Computed values

Within r2SCAN, AgMg(SeO3)2 [C2/m] is found to have an electron effective mass m* of 3.60 mₑ.

Li3Sc3TiSe8 [#166] was studied in r2SCAN, where its electron effective mass m* equals 1.20 mₑ.

Na3SmSc2Te6 [C2/m] was studied in r2SCAN+rVV10, where its electron effective mass m* equals 0.60 mₑ.

TlPbNdBr6 [#163] was studied in r2SCAN+rVV10, where its electron effective mass m* equals 2.70 mₑ.

Within r2SCAN, HoTmO2(OH)2 [Pm] is found to have an electron effective mass m* of 0.46 mₑ.

Li4NCl [#166] was studied in r2SCAN, where its electron effective mass m* equals 0.45 mₑ.

Within r2SCAN+U, MgV2O4 [#15] is found to have an electron effective mass m* of 12.00 mₑ.

Cu2GeS3 [#43] was studied in r2SCAN, where its electron effective mass m* equals 0.14 mₑ.

Ge2As2Se5 [#164] was studied in r2SCAN+rVV10, where its electron effective mass m* equals 0.18 mₑ.

Within r2SCAN, CaEu4F10 [#71] is found to have an electron effective mass m* of 0.53 mₑ.

MnSn3S6 [#11] was studied in r2SCAN, where its electron effective mass m* equals 0.92 mₑ.

Within r2SCAN, NaSr2CmTi4O12 [#111] is found to have an electron effective mass m* of 0.84 mₑ.

Within r2SCAN+U, Fe2WO6 [#60] is found to have an electron effective mass m* of 4.90 mₑ.

HoAgS2 [#96] was studied in r2SCAN, where its electron effective mass m* equals 0.61 mₑ.

Sr3B2N4 [Immm] was studied in r2SCAN, where its electron effective mass m* equals 0.51 mₑ.

Within r2SCAN, Na2DyTmS4 [P2/m] is found to have an electron effective mass m* of 0.57 mₑ.

C12H8P8 [#2] was studied in r2SCAN+rVV10, where its electron effective mass m* equals 1.50 mₑ.

Within r2SCAN, Ba3AlF9 [#62] is found to have an electron effective mass m* of 0.50 mₑ.

Cs2SrGeBr6 [#225] was studied in r2SCAN+rVV10, where its electron effective mass m* equals 0.49 mₑ.

Within r2SCAN, Y3AuO6 [#2] is found to have an electron effective mass m* of 2.30 mₑ.

Within r2SCAN+U, LaCrRuO6 [P-1] is found to have an electron effective mass m* of 36.00 mₑ.

Within r2SCAN+U+rVV10, RbCdTiCl6 [#9] is found to have an electron effective mass m* of 18.00 mₑ.

BaCa3(CO3)4 [#155] was studied in r2SCAN, where its electron effective mass m* equals 1.60 mₑ.

PbPaCl6 [#12] was studied in r2SCAN+rVV10, where its electron effective mass m* equals 1.80 mₑ.